Formula & Case & Method & d(Y–F) of the forming bond [Å] \\
\hline
first transition state (TS1) in the aqueous reaction of F⁻ with Y(OH)F(H$_2$O)-OY(OH)$_2$(H$_2$O) (Y$_2$O$_3$ model cluster, Y-O scission) & 3 further explicit waters, etchant at 1 mol/L, a path on which the metal first binds the new group; at this point: Y-F forms & B3LYP-D4/C-PCM & 2.907 \\